Computed values

Crystal & Case & Functional & Remark & Result \\
\hline
SiO adsorbed on Si-terminated Mo$_3$Si(110) with 17.7 × 10¹⁴ atoms/cm² of predeposited Si & 1.35 nm² of surface per periodic cell & rev-vdW-DF2 & this method missed its lab check on clean surfaces; the surface itself rearranges; the search may have missed a lower arrangement of the layer & adsorption energy ΔE$_{ads}$ (exothermic negative) -2.69 eV; weakening of adsorption relative to the clean surface (positive if weaker) 0.01 eV \\
rutile-phase GeO$_2$ (space group P42/mnm) with 4.17% of the Ge atoms replaced by Mo (1.5×10²¹ cm⁻³) & without spin-orbit coupling, periodic arrangement of neutral dopant atoms, undoped bulk r2SCAN cell dimensions & TASK on r2SCAN geometries & not checked against measurements & Mo contribution to the conduction band minimum 0.6 %; difference in conduction band edge energy between spin channels (minority minus majority) 0.024 eV \\
reaction Si3H8* → SiH3SiH2* + SiH3* on Si-terminated MnP-type RhSi(011) (axes b < a < c) precovered with 4.4 PF3 per nm² & 1.58 nm² of surface per periodic cell & RPBE//rev-vdW-DF2 & not checked against measurements; it may split as it lands; an adsorbed state may be short-lived & Δ$_r$E for separately adsorbed species 0.93 eV \\
Ru_4 on hydroxylated m-HfO$_2$(-111) (2.3 terminal and 2.3 bridging OH groups per nm²) & lowest-energy flat-lying configuration & r2SCAN+rVV10 & - & shortest Ru-Ru distance in the cluster 2.26 Å; minimum distance to surface O atoms 2.11 Å; q$_B$(cluster) 0.29 e; cluster-projected net spin moment, Hirshfeld scheme 5.9 μ_B; binding energy of the cluster to the surface, relative to the free cluster in the same frozen geometry (positive if bound) 4.87 eV \\